DFT results

formula; system; theory; remark; result
alpha-Al2O3; vacant O site (VO), charge 0; r2SCAN meta-GGA; such values missed their lab check, which had only other elements; "average change in aluminum 2p binding energy from its perfect-crystal value for 2 atoms 1.8 Å from the defect center (initial-state approximation) 0.03 eV; average change in aluminum 2p binding energy from its perfect-crystal value for 2 atoms 2.0 Å from the defect center (initial-state approximation) 0.01 eV; average change in aluminum 2p binding energy from its perfect-crystal value for 2 atoms 4.2 Å from the defect center (initial-state approximation) 0.07 eV"
the reaction Si2H6* → SiH3SiH2* + H* on Ir(111) precovered with 3.1 acac per nm²; 1.61 nm² cell, acac: acetylacetonate; harmonic transition-state theory on optB88-vdW//rev-vdW-DF2; "the same calculation in rev-vdW-DF2 missed its lab check on clean surfaces' barriers; it may split as it lands; the layer has a lower arrangement that the search missed; the barrier may be too high, as the path starts above the reactants' lowest state; the layer rearranges into a higher form than its reference, and a lower one may exist; the search may have missed a lower arrangement of the layer; the saddle is mainly another motion than the bond's breaking"; "log10 of the forward rate coefficient in s⁻¹ at 200 °C 4.4; log10 of the forward rate coefficient in s⁻¹ at 300 °C 5.6; log10 of the forward rate coefficient in s⁻¹ at 400 °C 6.4"
the reaction MoOCl4* → MoOCl3* + Cl* on Mo(110) precovered with 5.3 NH per nm²; 1.12 nm² cell; harmonic transition-state theory on RPBE//rev-vdW-DF2; "the layer rearranges into a higher form than its reference, and a lower one may exist; no saddle, as the path falls straight to the products; may be too fast, as any rise to the separated fragments isn't counted"; log₁₀ of the reaction probability per gas-surface collision at 300 °C, without blocking by the layer 0.0
lutetium-doped wurtzite GaN (33.3% of cation sites); (0001) film at -2% biaxial strain, one quasi-random Ga32Lu16N48 cell; DFT-LDA; not checked against measurements; "static dielectric constant perpendicular to c at fixed strain 10.44; static dielectric constant parallel to c at constant strain, ε_∥^S 12.15"